First-principles data

We ran PBEsol ΔSCF on r2SCAN+rVV10 geometries on a surface Cu atom (bonded to H and 7 Cu; 0.1 Å above the adsorbate-free surface's top heavy atom) beside the adsorbed product of the step SiH4 → SiH3* + H* on bare (110)-oriented copper surface (coverage 0.93 × 10¹⁴ cm⁻²) (remark: its lab check passed, but had no case like this; the product may have lower forms) and found that its E_B(Cu 2p3/2) (E_F = 0, calibrated to one experimental line) is 932.60 eV and its ΔBE(Cu 2p3/2) vs. the substrate peak is -0.21 eV.